Computed values

Calculations on CdI2-type CoI₂ with r2SCAN+U+rVV10 yield an EFG tensor eigenvalue V_zz for Co of 8.46 ×10²¹ V/m², an electric field gradient asymmetry η at the cobalt nucleus of 0.00, an abs(C_Q) for Co of 85.9 MHz, a max. NQR freq. (Co) of 18.4 MHz, an EFG tensor eigenvalue V_zz for I of -5.83 ×10²¹ V/m² and an electric field gradient asymmetry η at the iodine nucleus of 0.00.
With r²SCAN, we obtain for Ba8Bi10O27 (space group R-3) a d_NN(Bi–O) of 2.15 Å and a d_NN(Ba–O) of 2.75 Å.
Calculations on Sr₂SmBiO₆ (space group P2₁/c) with r2SCAN shifted to the HSE06 gap (remark: 4f levels left out) yield a photon energy at which the direct absorption coefficient reaches 1 μm⁻¹ of 4.10 eV, a theoretical onset energy in excess of the band gap E_g of 0.44 eV, a photon energy at which the direct absorption coefficient reaches 10 μm⁻¹ of 4.33 eV, an absorption coefficient at 589 nm from direct transitions of 0.00 per μm and an ideal solar cell efficiency for a 0.5 μm thick absorber with direct absorption only of 0.0 %.
Calculations on brownmillerite Ca₂Cr₂O₅ with r2SCAN+U yield a mean net atomic charge of Ca from Bader analysis of 1.58 e, a mean net atomic charge of Cr from Bader analysis of 1.80 e and a mean net atomic charge of O from Bader analysis of -1.35 e.
With HSE, we obtain for SrCuSbSe3 (space group P21/m) a theoretical minimum direct band gap of 1.44 eV, a theoretical band gap with SOC of 1.29 eV and a theoretical minimum direct band gap with spin-orbit coupling of 1.32 eV.
Calculations on MgGaAlTe₂Se₂ (space group C2) with r2SCAN+rVV10 shifted to the HSE06 gap yield a zero-frequency electronic refractive index of 2.53, an electronic contribution to the dielectric constant of 6.42, a refractive index n (λ = 589 nm) of 2.75, a long-wavelength Δn of 0.040, an optical birefringence at 589 nm of 0.064 and a photon energy at which the direct absorption coefficient reaches 1 μm⁻¹ of 2.80 eV.
Calculations on Ba3Cr2TaO9 (space group Ama2) with r2SCAN+U yield a c-axis hole mass m_h,c of 3.0 m0 and a m_h* along b of 3.2 m0.
Calculations on HfTi3Pd2 (space group P4mm) with r²SCAN yield a 450 nm reflectance of 60 %, a 550 nm reflectance of 59 %, a 633 nm reflectance of 64 % and a 650 nm reflectance of 64 %.